Calculated properties

formula	space group	system	theory	remark	result
KNaTl2Cl8	I-4	-3% strain along [100], no Poisson relaxation	PBEsol+D3(BJ)	-	electron effective mass m* 0.52 m_0
MgZnSSe	P2/m	pressurized to 9 GPa	r2SCAN+SOC	-	calculated bandgap energy 0.00 eV
Al5NAs2Sb2	R3m	-	MS1	-	formation energy per atom -0.25 eV atom⁻¹
CoNi5	C2/m	+2% biaxial strain parallel to (001)	DFT-PBEsol	-	magnetization M 0.80 μB/atom
RbAgCu2H4	F-43m	-	hybrid DFT (HSE06)	-	formation energy per atom 0.21 eV atom⁻¹
Cd3Hg3TeS3Se2	Cm	-	SevenNet-l3i5 (machine-learned potential)	-	V/N 29.4 Å3/atom
C6H14O5	C2	pressurized to 6 GPa	r2SCAN+rVV10	-	harmonic mean of the directional hole effective masses 1.790 m_0
MoNbSeTe3	P3m1	-	SevenNet-l3i5 (machine-learned potential)	doubtful: it includes the strain energy of another functional's geometry	formation energy per atom -0.46 eV atom⁻¹